With r²SCAN, we obtain for the H_i-N_i defect pair in Cu (copper) (Fm-3m, cubic) (supercell: 108 sites, separation: 2.70 Å, shared host neighbors: 2, Cu neighbors: 6 for H, 6 for N) (remark: not checked against measurements) a pair binding energy (positive when binding is favorable) of -0.023 eV.

Calculations on the reaction Hf(CH3)* + 3 F* → Hf vacancy + HfF3(CH3)(g) at a top Hf atom (originally bonded to 5 F and 1 O) on non-crystalline HfO2 with 6.7 F atoms per square nanometre (1.19 nm² slab cell) with r2SCAN+rVV10 (remark: not checked against measurements; one patch of a glass that a learned potential made; the surface is metastable, as it has a lower form) yield an E_des(etch product) of 4.25 eV.

With transition-state theory on r2SCAN-D4//PBE0-D3(BJ), we obtain for the gas-phase reaction CoCp(chd) + NH3 → Co(NH2)(chd) + CpH (chd: 1,3-cyclohexadiene) (remark: not checked against measurements; the saddle lies below the separated products; a ground state's spin is unsure; the products need a change of spin; the barrier from the reactants' complex may be much higher) a log10(k′/s⁻¹), with k′ the pseudo-first-order rate constant at 100 Pa co-reactant and 200 °C of -17.0, a log10(k′/s⁻¹), with k′ the pseudo-first-order rate constant at 100 Pa co-reactant and 300 °C of -13.6 and a log10(k′/s⁻¹), with k′ the pseudo-first-order rate constant at 100 Pa co-reactant and 400 °C of -11.1.

Calculations on one impact of a neutral 25 eV Xe atom on monolayer of MoS2 (incident along the normal, on a line that passes 1.44 Å from S at the top and 1.89 Å from S at the top, slab at 0 K, depths below the host's highest atom, negative above it) with r2SCAN molecular dynamics (remark: one trajectory, not a mean) yield a projectile's kinetic energy 65.5 fs into the simulation of 4.74 eV, a projectile's kinetic energy 108 fs into the simulation of 0.09 eV, a projectile's kinetic energy 184.4 fs into the simulation of 4.16 eV, a projectile's kinetic energy 205.6 fs into the simulation of 6.18 eV, a projectile's kinetic energy 226.4 fs into the simulation of 7.14 eV and a projectile's kinetic energy 265.9 fs into the simulation of 7.42 eV.

Calculations on an O atom (neighbours Ga at 1.84 Å (which has 3 O), Ga at 1.93 Å (5 O), Zn at 2.09 Å (4 O); 3.57 Å from the defect) at an O vacancy (charge +1; the missing O was bonded to 2 Ga and 2 Zn; nearest metals Ga at 2.2 Å, Ga at 2.3 Å, Zn at 2.4 Å, Zn at 2.6 Å and Ga at 3.5 Å) in amorphous Ga-Zn-O with Ga:Zn = 2:1 with LAK on r2SCAN geometries (remark: not checked against measurements; a learned potential made the glass; this form is never the stable one in HSE06) yield a one-third of the trace of the ¹⁷O hyperfine tensor of -58.1 MHz, a principal ¹⁷O hyperfine coupling constant of smallest magnitude of -38.3 MHz, a principal value of A(¹⁷O) with the second-largest magnitude of -38.8 MHz and a largest-magnitude ¹⁷O A-tensor principal component of -97.2 MHz.

With r2SCAN + a Boltzmann size-effect model, we obtain for SnP (tin monophosphide) (I4mm, tetragonal) ((001)-oriented single crystal, current in the (001) plane at 90° to [100], completely diffuse boundary scattering at the surfaces) (remark: not checked against measurements; its bulk resistivity comes from a calculation that missed its lab check) a film resistivity ρ at t = 5 nm, T = 295 K of 9.37 uOhm cm, a film resistivity ρ at t = 10 nm, T = 295 K of 7.64 uOhm cm and a film resistivity ρ at t = 20 nm, T = 295 K of 6.76 uOhm cm.

Calculations on S at the coincidence heterointerface formed by Ta-terminated trigonal Ta2N(0001) and Cu(111) (A = 0.72 nm² per solute, coincidence lattice of 13:9 surface meshes, azimuthal rotation 13.9°, Ta2N strained by -1.2% and -1.2%) with r²SCAN (remark: not checked against measurements; an idealized interface, with no sites tried inside the Ta2N; the conductor would break within itself first) yield a surface segregation energy E_seg^surf relative to substitution in bulk Cu, solute on the Cu fracture surface (negative if bound) of -2.22 eV.

Calculations on gaseous [WH5]2 with ωB97M-V//PBE0-D3(BJ) yield a multiplicity of the most stable spin state of 1.

With rev-vdW-DF2, we obtain for the band of the rock of NH2 bonded to Si (2 modes per cell) at the reacting site before the step N-H* + SiMe3Cl → N-SiMe3* + HCl on (0001) surface of β-Si3N4 bearing 6.0 NH2 and 6.0 NH per square nanometer (1.5 nm² per periodic cell) (remark: such values missed their lab check in r2SCAN+rVV10) an intensity-weighted centroid of the harmonic frequencies of 863 cm^-1.

With ωB97M-V/C-PCM//B3LYP-D4, we obtain for Si–O bond cleavage in Si(OSiH3)F2-OSiH3 (SiO2 cluster model) by HF with acetic acid in aqueous solution (3 additional explicit water molecules, 1 M preassociated etchant, associative pathway) (remark: this method missed its lab check) a G(reactant complex) − G(separated reactants) at 25 °C of 36.1 kJ/mol, a ΔG of TS1 for Si-F bond formation at 25 °C with respect to the separate reactants of 56.1 kJ/mol, a ΔG_IM relative to the sum of the isolated reactants (adduct intermediate, T = 25 °C) of 21.6 kJ/mol and a ΔG of the product complex vs. separated reactants (25 °C) of 55.1 kJ/mol.

Calculations on an O atom (bonded to 4 In; 3.49 Å from the defect) at interstitial H (charge +1; as a hydroxyl; nearest metals Zn at 2.4 Å, In at 2.6 Å, Ga at 2.6 Å, In at 2.7 Å and In at 2.8 Å) in amorphous indium gallium zinc oxide with an atomic ratio of In:Ga:Zn = 10:1:1 with LAK on r2SCAN geometries (remark: such values missed their lab check; a learned potential made the glass) yield a ¹⁷O NMR quadrupolar coupling parameter C_Q of 2.30 MHz.

With ωB97M-V/SMD//B3LYP-D4, we obtain for the aqueous cleavage of the Si-O bond of Si(CH3)3-OSi(OH)3 (a cluster model of a silylated oxide or low-k film) by OH⁻ with N(CH3)4⁺ (3 additional explicit water molecules, 1 M preassociated etchant, associative pathway) (remark: this method missed its lab check) a ΔE_elec of the reactant complex vs. separated reactants of -92.5 kJ/mol, a ΔE_elec of TS1 (Si-O formation) vs. separated reactants of -0.2 kJ/mol, an E_el(adduct intermediate) − E_el(separated reactants) of -21.9 kJ/mol, an E_el(TS2, Si–O cleavage) − E_el(separated reactants) of -12.1 kJ/mol and an electronic energy of the post-reaction complex with respect to the separated reactants of -81.1 kJ/mol.

Calculations on the etch step (*NH)(*O)SiF2 + H2O(g) → (*O)SiF2(OH) + *NH2 (H2O breaking the Si-N back bond; once the site has reacted with 1 HF) on amorphous Si2N2O with surface concentrations [NH2] = 1.7 nm⁻², [OH] = 3.4 nm⁻² and [NH] = 3.4 nm⁻² (at the Si that starts bonded to F at 1.58, F at 1.60, O at 1.62 and N at 1.68 Å, whose 1.68 Å bond breaks, 1.18 nm² cell) with rev-vdW-DF2//r2SCAN+rVV10 (remark: not checked against measurements; one patch of a glass that a learned potential made; one site of one small amorphous model; the surface is metastable, as it has a lower form) yield an E_ads of the reactant (negative if bound) of -0.58 eV and an E(product) − E(separated reactants) at the best site found of 0.60 eV.

With PBE0-D3(BJ)//ωB97X-D3(BJ), we obtain for the dissociative attachment process e + AsCl2(SH) → Cl⁻ + AsCl(SH) in the gas phase (remark: not checked against measurements) a thermochemical onset at 0 K of -0.38 eV.

With DD-RSH-CAM, we obtain for a Si_O center in Pb2ZrTiO6 (lead zirconate titanate 50/50) (R3m, rhombohedral) (Wyckoff position 9b, coordinated by 1 Ti and 1 Zr at 2.05 Å on average) a (2+/4+) level relative to the valence band maximum of 3.13 eV, a (2+/4+) level's depth below the conduction band minimum of 1.26 eV, a (2-/2+) level relative to the valence band maximum of 3.27 eV and a (2-/2+) level's depth below the conduction band minimum of 1.11 eV.

With r2SCAN+rVV10, we obtain for an α-cristobalite SiO2(101) slab with 2.5 HF nm⁻² adsorbed on its F-covered face (initially 4.9 F nm⁻²) (1.63 nm² slab cell) (remark: a rebuilt layer, which a real surface needn't reach) a vacuum level shift relative to the unmodified surface, referenced to the electrostatic potential deep in the slab of 0.13 eV.

With RPBE//rev-vdW-DF2, we obtain for Mo((CH3)3CN)2(N(CH3)2)2 adsorbed on Mo(110) precovered with 2.3 (CH3)3CN per nm² (slab cell with a surface area of 1.75 nm²) (remark: the same calculation in rev-vdW-DF2 missed its lab check on clean surfaces) an energy of adsorption (negative = exothermic) of 4.09 eV and a change in adsorption energy relative to the clean surface (positive = weaker binding) of 4.53 eV.

Calculations on an O vacancy in a stack of amorphous HfO2 between TaN(001) electrodes with 4.8 more O per nm² (4.1 Å from the electrode's outer plane at interface 1, in the amorphous HfO2, at a site bonded to 3 Hf, 8.0×10¹³ per cm²) with LAK (remark: one site in one model; includes a wider rearrangement of the stack; only its sign was checked against measurements) yield an electron injection barrier shift (positive = EWF increase) of -0.26 eV.

With LDA, we obtain for wurtzite GaN with Mg on 8.33% of the cation sites and Nb on 4.17% of the cation sites (stress-free, one quasi-random Ga42Mg4Nb2N48 cell) (remark: not checked against measurements) an electromechanical coupling coefficient k_t² of 2.6 %.

Calculations on the reaction H* + Br* → HBr(g) (recombinative desorption) at the two atoms of one dimer (Si-H and Ge-Br) on otherwise H-covered Si(001) with a (2×1) reconstruction (in-plane supercell area 2.36 nm²) with r2SCAN+rVV10 (remark: not checked against measurements) yield a reaction energy including product desorption of 2.70 eV, a ΔE_rxn (adsorbed products, before desorption) of 2.50 eV and a desorption energy of the gaseous product of 0.20 eV.

Calculations on Ta(CH3)2NCl2_ad + H_ad → Ta(CH3)NCl2_ad + CH4_ad on TaN(10-11) (ε phase, N-terminated) with RPBE//rev-vdW-DF2 (remark: this method puts whole depositions too far uphill) yield a surface reaction energy ΔE, each adsorbate in its own cell of -0.42 eV.

With scalar-relativistic MP2, we obtain for an isolated neutral Ba–Hg atom pair (lowest-energy state found, zero impact parameter, as a function of c.m. collision energy) (remark: not checked against measurements; less sure, as one determinant describes the pair poorly) a classical turning point at 1000 eV of 0.787 angstrom.

Calculations on Cu interstitial at the (111) ISF in GaN (gallium mononitride) (F-43m, cubic) (charge state +1) with r²SCAN (remark: not checked against measurements) yield a minimum segregation energy over sites in the planar fault, for the side of the polar fault on which the defect has the lower energy, negative if bound to the fault of 0.179 eV and a minimum segregation energy over sites near the planar fault, for the side of the polar fault on which the defect has the lower energy, negative if bound to the fault of 0.009 eV.

With GGA-PBEsol, we obtain for Mg-doped CaTiO3 perovskite (1 Mg replacing Ca per 8 f.u.) (stress-free, space group Pm) (remark: not checked against measurements) a lowest zone-center optical phonon frequency of the 40-atom cell without LO-TO splitting of 71 cm^-1 and a frequency of the highest zone-center optical mode (40 atoms per cell, no LO/TO splitting) of 800 cm^-1.